When the neutral platinum vacancy (Vac_Pt) (site 1 of 5) in VPt₁₄Zn in P4/mmm (relative to the pure elements, supercell of 32 atoms) is calculated with PBEsol, the ΔE_f is 0.75 eV. We ran MS0 on the (110) surface plane of Ca₂Au₃Al₄Si₂ in Cmmm (4.1 Å thick) (remark: doubtful: it includes the strain energy of another functional's geometry) and found that its surface energy per unit area is 1.16 J/m^2. We ran PBEsol on the (100) surface of MgZrN2 in Pnma (9.6 Å film) and found that its electron affinity is 2.37 eV. When Rh₆SnPb in Cmmm is calculated with PET-MAD-S 1.6 (machine-learned potential), the S-wave velocity of the polycrystalline material is 2.392 km s⁻¹ and the elastic-constant Debye temperature T_D is 321.3 K. We ran r2SCAN+rVV10 on the (100) surface plane of In₂AlAsSb₂ in I4̄m2 (4.4 Å thick) and found that its E_vac − E_VBM is 5.08 eV. When Ta₆GeSe₁₁ in P6̄2m (small pair separation) is calculated with r2SCAN+D3(BJ)-ATM+SOC (remark: doubtful: it includes the strain energy of another functional's geometry), the E_int of the pair (< 0 for attraction) is -0.421 eV. When CdHgZn2Se4 in Pm is calculated with PBE0, the calculated largest eigenvalue gap in the neighborhood of the Fermi level is 1.829 eV and the calculated energy gap between occupied and unoccupied states is 1.829 eV. We ran BEEF-vdW on PdSiGe₂P₂ in P1 and found that its calculated band gap E_g is 0.00 eV. When CdHg2S2Se in Cmc21 is calculated with N12-SX, the calculated E_g^dir is 0.804 eV. When Fe₄RuSi₇ in I4/mmm (small pair separation) is calculated with HSE06 (remark: doubtful: it includes the strain energy of another functional's geometry), the E_int of the pair (< 0 for attraction) is 0.428 eV. We ran HSE06 on Mg₂RuH₄ in Cmcm and found that its calculated largest eigenvalue gap in the neighborhood of the Fermi level is 1.637 eV and its calculated energy gap between occupied and unoccupied states is 1.637 eV. We ran MS1 on WCo₂Ni in P4/mmm (remark: doubtful: the average over energy may be far from the value at the Fermi level itself, and can even change the other way) and found that its density of states within about 0.4 eV of the Fermi energy is 0.908 states/eV per atom. We ran LDA on the (001) surface plane of B1 YSe (14.2 Å thick) (remark: doubtful: it includes the strain energy of another functional's geometry) and found that its surface energy per unit area is 0.75 J/m^2. When Cr₄AgZnTe₅Se₃ in Cm is calculated with HSE06 (remark: doubtful: it includes the strain energy of another functional's geometry), the alloy formation enthalpy from the F4̄3m parent compounds Cr₄AgZnTe₈ and Cr₄AgZnSe₈ is 20.28 meV per atom. When the (010) surface of Ag2MnCr2S6 in C2/m (15.4 Å film) is calculated with PBEsol, the vacuum work function is 4.96 eV. We ran TPSSh on a neutral Te vacancy (next to 2 Sn and 3 Y) in YAgSnTe3 in P21/m (24-atom cell) and found that its calculated largest eigenvalue gap in the neighborhood of the Fermi level is 0.856 eV and its calculated energy gap between occupied and unoccupied states is 0.856 eV. We ran OFR2 on the neutral sulfur vacancy (VS) (site 1 of 4) in Cd₃S₂Te in Cm (36-atom simulation cell) and found that its calculated largest eigenvalue gap in the neighborhood of the Fermi level is 1.235 eV and its calculated energy gap between occupied and unoccupied states is 1.235 eV. We ran rev-vdW-DF2 on Sn4S4TeSe3 in Pm and found that its power reflection coefficient at 589 nm is 36.67 %, its refractive index at 589 nm is 3.475, its imaginary part of the refractive index at 589 nm is 1.386, its refractive index at 193 nm is 1.401 and its imaginary part of the refractive index at 193 nm is 2.356. When WMo₃Se₈ in P6̄m2 is calculated with HSE06+D3(BJ), the calculated largest eigenvalue gap in the neighborhood of the Fermi level is 1.106 eV and the calculated energy gap between occupied and unoccupied states is 1.106 eV. We ran DD-r2SCANH on Fr₂AsP₂ in Fmmm and found that its calculated largest eigenvalue gap in the neighborhood of the Fermi level is 1.781 eV and its calculated energy gap between occupied and unoccupied states is 1.781 eV. We ran rev-vdW-DF2 on the (001) surface plane of alpha-Sr₂VO₄ (12.6 Å thick) (remark: doubtful: it includes the strain energy of another functional's geometry) and found that its surface energy per unit area is 0.81 J/m^2. We ran vdW-DF-C09 on the (010) surface plane of YWN₃ in Ama2 (21.7 Å thick) (remark: doubtful: it includes the strain energy of another functional's geometry) and found that its surface energy per unit area is 1.29 J/m^2. We ran r²SCAN on the neutral sodium vacancy (VNa) in a sheet of NaTaOCl₄ (relative to the pure elements, supercell of 28 atoms) and found that its ΔE_f is 5.05 eV. We ran PBEsol on the (001) surface plane of ScBiO₃ in P2₁/c (11.3 Å thick) and found that its electron affinity is 2.64 eV. When Pd substituting for Ag in AuAgF6 in P312 (1 in 6) is calculated with AM05 (remark: doubtful: it includes the strain energy of another functional's geometry), the ΔE_sub is 0.04 eV. When a gallium dopant on a palladium site (GaPd) in B2 PdIn (1-in-16 replacement) is calculated with PBEsol, the density of states within about 0.4 eV of the Fermi energy is 0.344 states/eV per atom. We ran r²SCAN on a cadmium dopant on a silver site (CdAg) in Cr₂AgSe₄ in I4₁/amd (1-in-4 replacement) and found that its density of states within about 0.4 eV of the Fermi energy is 0.323 states/eV per atom, its spin polarization P close to the Fermi level is 43.91 %, its net spin magnetization integrated over the cell is 21.96 μB and its largest single-site spin moment (m_max) is 3.142 μB. When the (100) surface plane of SrAg₂Al₂ in I4/mmm (6.5 Å thick) is calculated with HISS (remark: doubtful: it includes the strain energy of another functional's geometry), the surface energy per unit area is 0.85 J/m^2. When the neutral nitrogen vacancy (Vac_N) (site 4 of 4) in Hf₅VC₂N₄ in P3m1 (relative to the pure elements, supercell of 48 atoms) is calculated with r²SCAN (remark: doubtful), the ΔE_f is 2.07 eV. We ran PBEsol on Cs3K2NaP3H3 in R3 (remark: doubtful) and found that its static relative permittivity is 14.4. We ran N12-SX on a copper dopant on a magnesium site (CuMg) (site 2 of 2) in MgHgS₂ in Cm (1-in-8 replacement) and found that its calculated largest eigenvalue gap in the neighborhood of the Fermi level is 1.052 eV, its calculated energy gap between occupied and unoccupied states is 1.052 eV, its net spin magnetization integrated over the cell is 1 μB and its largest single-site spin moment (m_max) is 0.555 μB. We ran PBEsol on LaYCu₄O₈ in I4̄ and found that its ΔH_f is -1.74 eV per atom.